## monoclinic HgZn<sub>5</sub>Te<sub>6</sub> (space group Cm)
PBEsol+D3 results
mean electron effective mass: 0.07 electron masses

## ε-GaTe (space group P-6m2), sheet, 3-layer slab
PBE+D3(BJ) results
electron affinity: 4.07 eV

## Cu3Au-type PdAu<sub>3</sub>, neutral C interstitial (C<sub>i</sub>), 32-site supercell
GGA-PBE results
density of states within about 0.4 eV of the Fermi level: 0.326 states/eV per atom

## cubic In (space group Im-3m)
r²SCAN results
density of states within about 0.2 eV of the Fermi level: 0.451 states/eV per atom
mean Fermi velocity: 15.56 10⁵ m/s

## monoclinic TiMoSi<sub>2</sub> (space group P2<sub>1</sub>/m)
optB88-vdW results
volume: 14.8 Å³ per atom

## monoclinic Pt<sub>3</sub>S<sub>2</sub>Se<sub>4</sub>(010) (space group C2/m), 3.7 Å thick film
GGA-PBE results
work function: 4.98 eV

## orthorhombic Mo<sub>3</sub>WSi<sub>8</sub>(010) (space group Immm), 7.8 Å thick film
r²SCAN+rVV10 results
density of states within about 0.2 eV of the Fermi level: 0.453 states/eV per atom

## monoclinic PtAuSn<sub>8</sub> (space group C2), neutral Au antisite on the Sn site (Au<sub>Sn</sub>) (site 2 of 2), 30-site supercell
GGA-PBEsol results
density of states within about 0.4 eV of the Fermi level: 0.411 states/eV per atom

## trigonal SnGe (space group P3m1), Ge-site Sb (Sb<sub>Ge</sub>) (site 1 of 3), 1 out of 12
r²SCAN results
density of states within about 0.4 eV of the Fermi level: 0.161 states/eV per atom

## SnGe3Te4 (space group Cm), (010) surface, 4.2 Å film
HSE results
calculated smallest direct gap: 0.888 eV

## WGeSi (space group I4mm), (110) surface, 11.5 Å film
rSCAN results
remark: doubtful: it includes the strain energy of another functional's geometry
surface energy: 2.11 J/m²

## trigonal YMoSe<sub>3</sub> (space group P3m1)
PBE+D3(BJ) results
lattice constant a: 3.942 Å
lattice constant c: 9.510 Å
density: 5.472 g/cm³
mean distance to the nearest neighbour: 2.553 Å
mean spacing of the layers: 9.510 Å

## orthorhombic LiNb<sub>2</sub>O<sub>5</sub>(010) (space group Pmmn), 18.2 Å thick film
GGA-PBEsol results
calculated band gap: 0.00 eV

## rhombohedral Al<sub>2</sub>AsSb(11-20) (space group R3m), 4.2 Å thick film
PET-OMat-S+D3(BJ) (machine-learned potential) results
surface energy: 0.68 J/m²

## rhombohedral GeSi<sub>5</sub>N<sub>8</sub> (space group R-3m), neutral N vacancy (V<sub>N</sub>) (next to 4 Si), 28-site supercell
AM05 results
remark: doubtful
net spin moment of the cell: 0.264 μB
largest spin moment on one atom: 0.092 μB

## trigonal Ti<sub>3</sub>Nb<sub>3</sub>Al<sub>2</sub>C<sub>4</sub> (space group P-3m1), Nb-site Sc (Sc<sub>Nb</sub>) (3-fold site), dopant: Sc, 16.7%
DFT-LDA results
density of states within about 0.4 eV of the Fermi level: 0.328 states/eV per atom

## triclinic Ge<sub>11</sub>Si (space group P1), neutral Ge vacancy (V<sub>Ge</sub>) (site 7 of 11), supercell size: 24 atoms, chemical potential limit: Si-rich
PET-MAD-S 1.6 (machine-learned potential) results
formation energy: 2.59 eV

## orthorhombic RbKAl<sub>2</sub>F<sub>8</sub> (space group Cmmm), neutral F vacancy (V<sub>F</sub>) (site 3 of 3), 24-site supercell
GGA-PBEsol results
mean outward shift of the defect site's first shell of neighbours: -0.019 Å
largest shift of a host atom: 0.106 Å

## rhombohedral In<sub>3</sub>Ga<sub>2</sub>P<sub>2</sub>As<sub>3</sub> (space group R3m)
SevenNet-l3i5 (machine-learned potential) results
shear modulus (Hill average): 28.87 GPa
Young's modulus (Hill average): 73.99 GPa
elastic constant C11: 98.63 GPa
elastic constant C12: 36.29 GPa
elastic constant C13: 33.45 GPa
elastic constant C33: 104.4 GPa

## C (space group Fd-3m), (111) surface, 8.2 Å film, hydrogen-capped
HSE results
electron affinity: 0.79 eV

## (001) huebnerite manganese tungstate surface, 7.5 Å thick
PBE+U results
calculated band gap: 1.75 eV

## KRb3NiHgO4 (space group Amm2)
GGA-PBE results
calculated band gap: 1.32 eV

## tetragonal NiCuAl<sub>2</sub> (space group P4/mmm)
GGA-PBEsol results
lattice constant a: 2.903 Å
lattice constant c: 5.824 Å

## L12 Ni<sub>3</sub>Pt(111) (space group Pm-3m), 4.2 Å thick film
GGA-PBEsol results
net magnetic moment: 0.65 μB per atom

## HgAlInSe4 (space group C2)
PET-OMAD-S (machine-learned potential) results
volume: 27.1 Å³ per atom

## γ-LiAlO<sub>2</sub>(001), 7.8 Å thick film
GGA-PBE results
ionization potential: 6.28 eV

## monoclinic AlIn<sub>3</sub>PAs<sub>3</sub> (space group Pm)
GGA-PBE results
calculated band gap: 0.16 eV

## monoclinic WSSe (space group Cm)
rev-vdW-DF2 results
hole mass (harmonic mean over directions): 0.806 m_e

## tetragonal BaPtSi<sub>3</sub>(100) (space group I4mm), 8.8 Å thick film
GGA-PBE results
work function: 3.67 eV

## triclinic MoTe<sub>4</sub>Br (space group P-1), sheet, thickness 1 layer
HSE06@PBE results
ionization potential: 5.34 eV

## trigonal HfSeTe (space group P3m1), sheet, 2-layer slab
DFT-LDA results
density of states within about 0.2 eV of the Fermi level: 0.237 states/eV per atom

## rhombohedral MoAl<sub>5</sub> (space group R-3c), Mo-site Nb (Nb<sub>Mo</sub>), 1 out of 8
GGA-PBE results
substitution energy: -0.19 eV